First-principles data

Crystal; Symmetry; Case; Theory; Result
rubidium tetraperoxotantalate; I4̄2m; -; r²SCAN; "electronic permittivity 2.61; ionic permittivity 5.37; refractive index 1.62; birefringence 0.013; reflectance below the gap 0.055; electronic polarisability 16.8 Å³ per formula unit"
Ag₂CdSiTe₂Se₂; Fmm2; -; r2SCAN+rVV10 and r2SCAN; "largest shear thickness coupling k2 1.5 %; largest clamped film e31f 0.20 C/m²; largest harvesting figure 0.38 GPa"
NaScGe₂O₆; C2/c; at 300 K; r²SCAN; "lattice thermal conductivity 2.9 W/(m K); isotopically pure lattice thermal conductivity 2.9 W/(m K); lattice thermal conductivity in 100 nm grains 2.5 W/(m K); lattice thermal diffusivity 1.2 mm²/s; isochoric heat capacity 2.48 MJ/(m³ K); heat capacity weighted anharmonic linewidth percent of frequency 3.6"
DyCoIn₅; P4/mmm; -; r²SCAN; "rms displacement along one axis at 298 K (Dy) 0.079 Å; rms displacement along one axis at 298 K (Co) 0.085 Å; rms displacement along one axis at 298 K (In) 0.093 Å"